Simulation summary

compound, symmetry, system, theory, remark, result
Sn₂CO₂, "I-4m2, No. 119", 3 GPa, PBE, doubtful: the gap is so narrow that the bands may be crossed or inverted, calculated energy gap 0.09 eV
Ge₅Si₉, "C2, No. 5", ε_biax = +0.8% in the (001) plane, MACE-MPA-0 (machine-learned potential), -, mean atomic volume 21.6 Å3/atom
TiSnPb₂O₆, "Fm-3m, No. 225", -, PBE+U, -, electron effective mass m* 0.31 m0
CsAsF₆ (cesium hexafluoroarsenate), "R-3, No. 148", -, PBEsol, -, mean atomic volume 17.1 Å3/atom
HfZrTi2O8, P422, -3% uniaxial strain along [110], PBEsol, -, electron effective mass m* 3.14 m0
ordered Sn₀.₂Si₀.₈, "R3m, No. 160", ε_biax = +0.75% in the (0001) plane, MACE-MPA-0 (machine-learned potential), -, mean atomic volume 23.5 Å3/atom
Au₅HCl₄, "I4/mmm, No. 139", at the lattice parameters of Au₅HBr₄, r²SCAN+D3(BJ), -, calculated lowest direct bandgap 0.563 eV
Ta2WSi6, C222, -, MACE-MPA-0 (machine-learned potential), -, mean atomic volume 14.1 Å3/atom
LuYSi₂O₇, "C2, No. 5", "[010] axis strained by +2.25%, remaining dimensions unchanged", MACE-MPA-0 (machine-learned potential), -, "strain energy Es 4.068 meV/atom; σ (uniaxial, tension positive) 4.413 GPa"
SnKO₃, "P4mm, No. 99", -, PBEsol, -, ΔEf -1.27 eV per atom
Cu₂In, "P6/mmm, No. 191", -, PBEsol, -, "density of states within about 0.2 eV of the Fermi energy 0.223 states/eV per atom; mean Fermi velocity ⟨vF⟩ 11.10 10⁵ m/s; Drude plasma energy ħω_p averaged over directions 7.478 eV; basal-plane Drude plasma energy ħω_p 7.606 eV; Drude plasma energy ħω_p along the c axis 7.214 eV; bulk resistivity × MFP, directional mean 10.62 10⁻¹⁶ Ω m²"
PdAs2O6, P-31m, -, MS2, -, density of states within about 0.2 eV of the Fermi energy 0.439 states/eV per atom